B$_6$Mg$_4$O$_{12}$Se (I$\bar{4}$3m, #217) | r²SCAN | isochoric specific heat at 298 K: 0.740 J/(g K)
Rb2Cd2(SO4)3 (P213) | r²SCAN | isochoric specific heat at 298 K: 0.481 J/(g K)